r²SCAN+U predicts that Mn3GeO6 in R3, No. 146 has a ΔE_f of -1.99 eV atom⁻¹.

DFT (r2SCAN) gives (C4H8O2)(Br2) in C2/m a ΔE_f of -0.30 eV atom⁻¹.

DFT (r2SCAN) predicts that Y4FeGa12 in Im-3m has a ΔE_f of -0.55 eV atom⁻¹.

DFT (PBE) gives LiMnCrF6 in C2/c a ΔE_f of -2.59 eV atom⁻¹.